crystal  system  functional  adsorbate-induced vacuum level shift relative to the adsorbate-free surface [eV]
monoclinic HfO₂(001) hydroxylated to 7.6 bridged OH groups/nm²  intact adsorbed H2O2, coverage 0.95 per nm²  r2SCAN on r2SCAN+rVV10 geometries  -0.17